Computed values

Formula; Symmetry; Case; Method; Calculated E_gap [eV]; measured
Ba2SbGeAs; P21/m; on the lattice of Ba2SbSnAs; r2SCAN; 0.00; -
TiMo2Al2; P4/mbm; -2.4% biaxial strain in the (110) plane; PBEsol; 0.00; -
MgZn5S4Te2; R3; -; GW (G0W0 from r2SCAN); 2.75; -
Gd2CuO4 (gadolinium copper oxide); I4/mmm; -; HSE03; 0.00; optical gap 1.36 eV
LuBiO3; R3c; -; M06-SX; 4.77; -
H4CrO2Cl2; C2/m; spins up-up-down; HSE06; 3.84; -
Al7As3Bi4; R3m; on the lattice of Al7As3Sb4; HSE06; 0.41; -
W2TiS5Te; Cm; +0.5% biaxial strain in the (001) plane; HSE06+D3; 0.73; -
COS (carbon oxysulfide); R3m; -; DSH; 8.74; -
In2AlP2As; P3m1; -1.6% biaxial strain in the (0001) plane; r2SCANh; 1.56; -
Pt2Ni3Pb4; P3m1; -2.25% biaxial strain in the (0001) plane; HSE06; 0.00; -
Rh5TlAl4; P4/mmm; +2.4% shear strain between [100] and [001]; r2SCAN; 0.00; -
Mg4Pt2PdZn; R-3m; -; HISS; 0.00; -
La2NiCu; Amm2; +2.25% shear strain between [100] and [001]; r2SCAN; 0.00; -
RbVBr6; F-43m; -; LDA+U; 0.16; -
C6H14N4O4Te2; P-1; at 2 GPa; rev-vdW-DF2; 1.37; -
MgNi4Sb2; R-3m; -; MS1; 0.00; -
Pb2Cd3SeTe4; I4mm; at 1.5 GPa; SOGGA11; 0.00; -
W2NbS4Te2; P3m1; -; HSE06+D3(BJ); 0.00; -
CsPdO6Cl; P312; -; LDA; 1.58; -
K2NbVS4; P-6m2; -; PBEsol+DMFT; 0.00; -
KAt (potassium astatide); F-43m; -; HSE06; 4.15; -
C16H10HgN4O2; P-1; -; vdW-DF-cx; 1.85; -
K3Mg2F7; I4/mmm; -; HSE06; 9.05; -